First-principles data

Within r²SCAN-D4//ωB97X-D3(BJ), the gas-phase ion-pair formation e⁻ + MeCN → CN⁻ + CH3⁺ + e⁻ (parent molecule: acetonitrile) (remark: not checked against measurements) is found to have a thermochemical threshold E$_{th}$(0 K) of 11.45 eV.
Within B2GP-PLYP-D3(BJ)//ωB97X-D3(BJ), the gas-phase ion-pair formation e⁻ + Si(CH2tBu)Cl3 → SiCl3⁻ + CH2tBu⁺ (rearranged) + e⁻ (remark: not checked against measurements) is found to have a thermochemical threshold E$_{th}$(0 K) of 7.42 eV.
Within r²SCAN-D4//ωB97X-D3(BJ), the gas-phase DI process e⁻ + C$_3$F$_8$ → 2e⁻ + C$_2$F$_5$⁺ + CF$_3$ (parent molecule: octafluoropropane) is found to have a thermochemical threshold E$_{th}$(0 K) of 12.90 eV.
the gas-phase dissociative ionization e⁻ + NMe2 → NMe + CH3⁺ + 2 e⁻ (parent molecule: dimethylaminyl radical) was studied in B2GP-PLYP-D3(BJ)//ωB97X-D3(BJ) (remark: not checked against measurements), where its thermochemical threshold E$_{th}$(0 K) equals 12.75 eV.
Within ωB97M-V//ωB97X-D3(BJ), the gas-phase ion-pair formation e⁻ + NiH(dmap) → Ni(dmap)⁺ + H⁻ + e⁻ (dmap: 1-dimethylamino-2-propoxo) (remark: not checked against measurements) is found to have a thermochemical threshold E$_{th}$(0 K) of 8.49 eV.
Cl⁻ formation from gaseous RuOCl$_2$ by electron-induced ion-pair dissociation, leaving RuOCl⁺ was studied in CCSD(T)//ωB97X-D3(BJ) (remark: not checked against measurements; some of this molecule's thresholds have a large triples correction; a ground state's spin is unsure; spin-contaminated), where its thermochemical threshold E$_{th}$(0 K) equals 9.01 eV.
the gas-phase dissociative ionization e⁻ + As(vinyl)3 → As(vinyl)2⁺ + C2H3 + 2 e⁻ was studied in CCSD(T)//ωB97X-D3(BJ) (remark: not checked against measurements), where its thermochemical threshold E$_{th}$(0 K) equals 10.33 eV.
Within B2GP-PLYP-D3(BJ)//ωB97X-D3(BJ), the gas-phase ion-pair formation e⁻ + MoClBr4 → MoBr4⁺ + Cl⁻ + e⁻ (remark: not checked against measurements) is found to have a thermochemical threshold E$_{th}$(0 K) of 6.64 eV.